First-principles data

Fe2 Ni1 O6 Si1 (No. 33) by r²SCAN+U → total magnetic moment per atom 0.20 μB/atom
Cs1 Ga1 Po2 (No. 15) by r²SCAN+rVV10 → bulk elastic modulus 18 GPa
CuNiF7 (P-1) by r²SCANh → volume 12.2 Å^3/atom
Ge1 Mg1 N5 Sc3 (No. 10) by DFT (r2SCAN) → calculated band gap E_g 0.39 eV